Computed values

Ir(111), with a quarter layer of O in fcc hollows (2×2), surface O atom (bonded to 3 Ir, and to Ge of the adsorbate; 0.1 Å above the adsorbate-free surface's top heavy atom) beside intact adsorbed GeCl4, coverage 0.98 per nm² by r2SCAN+rVV10 (remark: at best metastable, as a reacted form is lower) -> shortest bond length O-Ir 2.09 Å, longest bond length O-Ir 2.18 Å, bond length O-Ge (to the adsorbate) 1.93 Å